DFT results

Crystal, Case, Theory, Remark, Segregation energy relative to a substitutional site in bulk Mo (negative = favorable segregation) [eV]
indium at the Σ13 (431)[-111] symmetric tilt boundary of body-centered cubic Mo, "solute at the Mo site with the most free volume, 1 atom per 1.01 nm²", DFT (r2SCAN), this method missed its lab check, -0.79